DFT results

Crystal  Symmetry  Case  Method  Share of the lattice thermal conductivity that is tunnelling between modes at 300 K by the Boltzmann equation in a learned potential [%]  Share of the heat-carrying phonons' scattering that is by four-phonon collisions at 300 K by the Boltzmann equation in a learned potential [%]  Free path beyond which half of the heat is carried at 300 K by the Boltzmann equation in a learned potential [nm]  Lattice thermal conductivity along a at 300 K by the Boltzmann equation in a learned potential [W/(m K)]  Lattice thermal conductivity along b at 300 K by the Boltzmann equation in a learned potential [W/(m K)]  Lattice thermal conductivity along c at 300 K by the Boltzmann equation in a learned potential [W/(m K)]  experiment
zinc telluride (ZnTe)  F-43m  temperature: 300  Boltzmann equation in PET-MAD, on a structure that the potential relaxed and DFT didn't  0.98  23.9  763.2  28.24  28.24  28.24  thermal conductivity 0.18 W/(cm K) (300 K, lattice part)
MgSiN2  Pna21  temperature: 300  Boltzmann equation in PET-MAD, on a structure that the potential relaxed and DFT didn't  0.69  1.9  179.9  46.38  49.79  49.48  -
Ba5Ta4O15  P-3m1  temperature: 300  Boltzmann equation in PET-MAD, on a structure that the potential relaxed and DFT didn't  12.48  5.3  17.5  4.25  4.25  2.31  -
zinc molybdenum nitride Zn3MoN4  Pmn21  temperature: 300, grain: 50  Boltzmann equation in PET-MAD, on a structure that the potential relaxed and DFT didn't  0.67  6.9  213.5  36.85  37.51  39.92  -
copper zinc aluminum telluride CuZnAlTe3  Cm  temperature: 300  Boltzmann equation in PET-MAD, on a structure that the potential relaxed and DFT didn't  0.52  15.6  160.8  10.37  11.00  10.13  -
lanthanum gallium titanium oxide LaGaTiO5  Pbam  temperature: 300  Boltzmann equation in PET-MAD, on a structure that the potential relaxed and DFT didn't  9.90  2.6  34.4  5.98  5.61  6.22  -
tantalum oxynitride (TaON)  P21/c  temperature: 300  Boltzmann equation in PET-OMAD, on a structure that the potential relaxed and DFT didn't  1.34  2.9  62.0  21.71  23.89  24.13  -
magnesium telluride (MgTe)  F-43m  temperature: 300  Boltzmann equation in PET-MAD, on a structure that the potential relaxed and DFT didn't  1.00  20.0  166.9  16.90  16.90  16.90  -
InP  F-43m  temperature: 300, grain: 20  Boltzmann equation in PET-MAD, on a structure that the potential relaxed and DFT didn't  0.77  32.8  620.6  68.08  68.08  68.08  thermal conductivity 70 W/(m K) (cubic), thermal conductivity 68 W/(m K) (zincblende, 298 K)
ilmenite-type magnesium metastannate  R-3  temperature: 300  Boltzmann equation in PET-OMAD, on a structure that the potential relaxed and DFT didn't  2.50  3.8  66.7  12.10  12.10  11.70  MgSnO3 (phase not stated): thermal conductivity 0.0808 W/(cm K) (321.7 K, bulk density 5.18 g/cm3, water absorption 0.26%)